Calculated properties

With r²SCAN+U and HSE06, we obtain for triclinic NiVO3 (nickel vanadium oxide) [No. 2] a clamped-ion dielectric permittivity ε(∞) of 5.72, an ionic permittivity of 11.5, a refractive index of 2.39, an optical birefringence of 0.249, a sub-gap reflectivity R of 0.168 and an electronic polarizability of 7.17 Å³ per formula unit.
Calculations on Sr2ZnMoO6 [I4/m] with hybrid DFT (HSE06) yield a clamped-ion dielectric permittivity ε(∞) of 4.47, a refractive index of 2.12, an optical birefringence of 0.004, a sub-gap reflectivity R of 0.128 and an electronic polarizability of 15.9 Å³ per formula unit.
With hybrid DFT (HSE06), we obtain for LaPdSbO6 [P312] a clamped-ion dielectric permittivity ε(∞) of 4.56, a refractive index of 2.14, an optical birefringence of 0.250, a sub-gap reflectivity R of 0.131 and an electronic polarizability of 16.1 Å³ per formula unit.
With DFT (r2SCAN), we obtain for orthorhombic LiIn(CN2)2 [No. 60] a clamped-ion dielectric permittivity ε(∞) of 3.71, an ionic permittivity of 9.49, a refractive index of 1.93, an optical birefringence of 0.565, a sub-gap reflectivity R of 0.100 and an electronic polarizability of 10.7 Å³ per formula unit.
With hybrid DFT (HSE06), we obtain for double perovskite Ba2CaMoO6 a clamped-ion dielectric permittivity ε(∞) of 4.19, a refractive index of 2.05, an optical birefringence of 0.000, a sub-gap reflectivity R of 0.118 and an electronic polarizability of 18.2 Å³ per formula unit.
Calculations on trigonal SrPdTeO6 [No. 149] with hybrid DFT (HSE06) yield a clamped-ion dielectric permittivity ε(∞) of 4.13, a refractive index of 2.03, an optical birefringence of 0.429, a sub-gap reflectivity R of 0.116 and an electronic polarizability of 15.4 Å³ per formula unit.
Calculations on rhombohedral MgPt3(SO4)6 [No. 146] with r²SCAN and HSE06 yield a clamped-ion dielectric permittivity ε(∞) of 3.44, an ionic permittivity of 3.35, a refractive index of 1.85, an optical birefringence of 0.020, a sub-gap reflectivity R of 0.089 and an electronic polarizability of 46.9 Å³ per formula unit.
With r²SCAN and r²SCAN+rVV10, we obtain for orthorhombic SrInAlS4 (strontium indium aluminum sulfide) [No. 63] a clamped-ion dielectric permittivity ε(∞) of 4.46, an ionic permittivity of 4.82, a refractive index of 2.11, an optical birefringence of 0.148, a sub-gap reflectivity R of 0.128 and an electronic polarizability of 23.1 Å³ per formula unit.
With DFT (r2SCAN), we obtain for monoclinic KHoP4O12 [No. 15] a clamped-ion dielectric permittivity ε(∞) of 2.60, a refractive index of 1.61, an optical birefringence of 0.008, a sub-gap reflectivity R of 0.055, an electronic polarizability of 19.3 Å³ per formula unit and an ωLO,max of 1358 cm-1.
With hybrid DFT (HSE06), we obtain for Nd2MgRuO6 [P21/c] a clamped-ion dielectric permittivity ε(∞) of 4.75, a refractive index of 2.18, an optical birefringence of 0.024, a sub-gap reflectivity R of 0.138 and an electronic polarizability of 16.0 Å³ per formula unit.
Calculations on monoclinic ZrMo2O8 (zirconium molybdenum oxide) [No. 12] with hybrid DFT (HSE06) yield a clamped-ion dielectric permittivity ε(∞) of 3.96, a refractive index of 1.99, an optical birefringence of 0.163, a sub-gap reflectivity R of 0.110 and an electronic polarizability of 18.6 Å³ per formula unit.
Calculations on rhombohedral Ba3Lu4O9 (barium lutetium oxide) [No. 146] with DFT (r2SCAN) yield a clamped-ion dielectric permittivity ε(∞) of 4.02, an ionic permittivity of 23.9, a refractive index of 2.00, an optical birefringence of 0.036, a sub-gap reflectivity R of 0.112 and an electronic polarizability of 30.9 Å³ per formula unit.
With DFT (r2SCAN), we obtain for monoclinic La2InAlO6 (lanthanum indium aluminum oxide) [No. 14] a clamped-ion dielectric permittivity ε(∞) of 4.38, an ionic permittivity of 18.9, a refractive index of 2.09, an optical birefringence of 0.034, a sub-gap reflectivity R of 0.125 and an electronic polarizability of 15.8 Å³ per formula unit.
With hybrid DFT (HSE06), we obtain for Al8SbAs7 [F-43m] a clamped-ion dielectric permittivity ε(∞) of 8.46, a refractive index of 2.91, an optical birefringence of 0.000, a sub-gap reflectivity R of 0.239 and an electronic polarizability of 64.5 Å³ per formula unit.
With hybrid DFT (HSE06), we obtain for Ni(OH)2 [P-3m1] a clamped-ion dielectric permittivity ε(∞) of 3.16, a refractive index of 1.78, an optical birefringence of 0.044, a sub-gap reflectivity R of 0.079 and an electronic polarizability of 3.78 Å³ per formula unit. Experiment gives Ni(OH)2 (P-3m1) a refractive index of 1.759 (theophrastite, at 589 nm, in the basal plane, approximate).
Calculations on pseudocubic Si3P4 [No. 215] with hybrid DFT (HSE06) yield a clamped-ion dielectric permittivity ε(∞) of 10.7, a refractive index of 3.28, an optical birefringence of 0.000, a sub-gap reflectivity R of 0.283 and an electronic polarizability of 24.0 Å³ per formula unit.